We ran r2SCAN on Zr2AlC [R-3m] (remark: metallic, and in good metals electrons carry most of the heat) and found that its carrier thermal conductivity at room temperature according to the Wiedemann–Franz law is 30 W/(m K), its ratio of bulk modulus to shear modulus is 1.48, its longitudinal wave speed c$_{L}$ is 6.74 km s⁻¹, its v$_{t}$ is 4.02 km s⁻¹, its mean sound velocity v$_{m}$ is 4.45 km s⁻¹, its θ$_{Debye}$ is 512 K and its minimum lattice thermal conductivity κ$_{min}$ is 1.2 W/(m K).
We ran r2SCAN on orthorhombic NiIrSi [Pnma] and found that its unscreened intraband plasma energy is 3.06 eV, its lowest principal unscreened plasma frequency is 2.76 eV, its energy of the lowest-lying plasmon is 23.33 eV, its plasmonic quality factor −ε$_{1}$/ε$_{2}$ at 633 nm is 0.06, its solar absorptance of an opaque sample is 42 % and its T$_{lum}$ (film thickness 10 nm) is 22 %.
We ran r2SCAN on HfMn6GaSn5 [P-6m2] and found that its number of electrons in occupied 4p states per Ga atom is 2.6, its occupied Ga 4p band center relative to the Fermi level is -3.12 eV, its number of electrons in occupied 5s states per Sn atom is 1.5, its occupied Sn 5s band center relative to the Fermi level is -7.65 eV, its number of electrons in occupied 5p states per Sn atom is 3.0 and its occupied Sn 5p band center relative to the Fermi level is -3.40 eV.
When tetragonal YTiSi [P4/nmm] is calculated with r2SCAN, the number of electrons in occupied 4d states per Y atom is 2.1, the occupied Y 4d band center relative to the Fermi level is -1.74 eV, the number of electrons in occupied 3d states per Ti atom is 2.9, the occupied Ti 3d band center relative to the Fermi level is -1.34 eV, the number of electrons in occupied 3p states per Si atom is 3.3 and the occupied Si 3p band center relative to the Fermi level is -2.32 eV.
We ran r2SCAN on monoclinic Y$_{4}$RuAl [C2/c] and found that its density of electronic states at ε$_{F}$ is 0.89 per eV per atom.
When La4InSi3 [Pmm2] is calculated with r2SCAN, the density of electronic states at ε$_{F}$ is 0.54 per eV per atom.
We ran r2SCAN on tetragonal Sr$_{2}$Pt$_{4}$Ga$_{3}$Ge [P$\bar{4}$m2] and found that its average net Bader charge per Sr atom is 1.44 e, its average net Bader charge per Pt atom is -1.18 e, its average net Bader charge per Ga atom is 0.52 e and its average net Bader charge per Ge atom is 0.26 e.
When orthorhombic InCrSe$_{3}$ [Pnma] is calculated with r²SCAN+rVV10, the valence-band separation E$_{v1}$ − E$_{v2}$ within the VBM spin channel is 0.00 eV.
We ran r2SCAN on rhombohedral Ni$_{3}$Co$_{3}$Se$_{8}$ [R$\bar{3}$m] and found that its number of electrons in occupied 3d states per Ni atom is 8.7, its occupied Ni 3d band center relative to the Fermi level is -2.07 eV, its number of electrons in occupied 3d states per Co atom is 7.8, its occupied Co 3d band center relative to the Fermi level is -1.87 eV, its number of electrons in occupied 4p states per Se atom is 4.4 and its occupied Se 4p band center relative to the Fermi level is -4.10 eV.
We ran r2SCAN on tetragonal Ca$_{2}$HfPt$_{4}$Si$_{3}$ [P$\bar{4}$m2] and found that its unscreened intraband plasma energy is 3.48 eV, its lowest principal unscreened plasma frequency is 2.68 eV, its energy of the lowest-lying plasmon is 15.64 eV, its plasmonic quality factor −ε$_{1}$/ε$_{2}$ at 633 nm is 0.00, its solar absorptance of an opaque sample is 46 % and its T$_{lum}$ (film thickness 10 nm) is 39 %.
When monoclinic RuSiON$_{5}$H$_{12}$F$_{7}$ [Pc] is calculated with r²SCAN+rVV10, the electron effective mass m* is 38.00 m_0.
We ran r2SCAN on orthorhombic Au$_{3}$Al [Pmmn] and found that its unscreened intraband plasma energy is 7.62 eV, its lowest principal unscreened plasma frequency is 6.58 eV, its energy of the lowest-lying plasmon is 13.92 eV, its plasmonic quality factor −ε$_{1}$/ε$_{2}$ at 633 nm is 1.5, its solar absorptance of an opaque sample is 26 % and its T$_{lum}$ (film thickness 10 nm) is 38 %.
We ran r2SCAN on Sr3Au3In8 [C2/m] and found that its number of electrons in occupied 5d states per Au atom is 9.6, its occupied Au 5d band center relative to the Fermi level is -4.81 eV, its number of electrons in occupied 5s states per In atom is 1.3, its occupied In 5s band center relative to the Fermi level is -5.54 eV, its number of electrons in occupied 5p states per In atom is 2.3 and its occupied In 5p band center relative to the Fermi level is -2.85 eV.
We ran r2SCAN on tetragonal YbRh$_{2}$SiP [I4mm] and found that its average net Bader charge per Yb atom is 1.49 e, its average net Bader charge per Rh atom is -0.66 e, its average net Bader charge per Si atom is 0.72 e and its average net Bader charge per P atom is -0.89 e.
When Ba2Pd5Ge4 [Fmmm] is calculated with r2SCAN, the unscreened intraband plasma energy is 3.84 eV, the lowest principal unscreened plasma frequency is 3.30 eV, the energy of the lowest-lying plasmon is 11.19 eV, the plasmonic quality factor −ε$_{1}$/ε$_{2}$ at 633 nm is 0.06, the solar absorptance of an opaque sample is 45 % and the T$_{lum}$ (film thickness 10 nm) is 41 %.
When orthorhombic Pd$_{5}$PtAg$_{6}$ [Immm] is calculated with r2SCAN, the lightness in the CIE L*a*b* color space is 80, the CIELAB a* is 1, the CIE 1976 b* coordinate is 7 and the C* is 7.
When monoclinic SrY$_{5}$S$_{6}$ [C2/m] is calculated with r2SCAN, the imaginary dielectric function ε$_{2}$ (interband only) at 3 eV is 0.94 and the imaginary dielectric function ε$_{2}$ (interband only) at 5 eV is 3.4.
When Cs2LiFe(CN)6 [Fm-3m] is calculated with r2SCAN, the Fe quadrupolar asymmetry parameter η$_{Q}$ is 0.00, the V$_{zz}$ at the C nucleus is -5.62 ×10²¹ V/m², the C quadrupolar asymmetry parameter η$_{Q}$ is 0.00, the V$_{zz}$ at the N nucleus is -8.14 ×10²¹ V/m², the N quadrupolar asymmetry parameter η$_{Q}$ is 0.16 and the magnitude of the N quadrupole coupling constant is 4.03 MHz.
When Tm2Ni3B6 [Cmmm] is calculated with r2SCAN, the formation energy from the elements is -0.66 eV atom⁻¹.
When monoclinic Li$_{4}$FeIrO$_{6}$ [C2] is calculated with r²SCAN+U, the magnitude of m$_{s}$(Fe) with SOC is 3.93 Bohr magnetons and the magnitude of m$_{s}$(Ir) with SOC is 0.70 Bohr magnetons.
We ran r²SCAN+rVV10 on monoclinic TiSeS [P2$_{1}$/m] and found that its plasmonic quality factor −ε$_{1}$/ε$_{2}$ at 633 nm is 0.13, its solar absorptance of an opaque sample is 58 %, its T$_{lum}$ (film thickness 10 nm) is 48 %, its hyperbolic bandwidth is 0.00 eV and its mean imaginary dielectric constant ε₂ due to interband transitions at wavelengths of 800 to 2500 nm is 13.
We ran r2SCAN on Ca3Mg2In2 [Immm] and found that its wavelength at the reflectance minimum is 410 nm and its reflectance at the dip minimum is 47 %.
We ran r²SCAN+rVV10 shifted to the HSE06 gap on monoclinic Na$_{2}$PuSbTe$_{4}$ [P2/m] and found that its refractive index at 589 nm for light polarized nearly perpendicular to the ab plane is 3.23, its 589 nm refractive index along an indicatrix axis inclined at 3° to a is 3.77 and its refractive index n$_{b}$ at 589 nm is 4.16.
We ran r²SCAN+rVV10 on triclinic C$_{5}$H$_{11}$F$_{3}$N$_{2}$ [P$\bar{1}$] and found that its ratio of bulk modulus to shear modulus is 2.98, its longitudinal wave speed c$_{L}$ is 3.81 km s⁻¹, its v$_{t}$ is 1.84 km s⁻¹, its mean sound velocity v$_{m}$ is 2.06 km s⁻¹, its θ$_{Debye}$ is 304 K and its minimum lattice thermal conductivity κ$_{min}$ is 1.0 W/(m K).